| Compound | Symmetry | Case | Method | Ionization energy [eV] |
|---|---|---|---|---|
| InGaAs$_{2}$ (11$\bar{2}$0) surface | P3m1, #156 | 6.3 Å slab | HSE03 | 5.53 |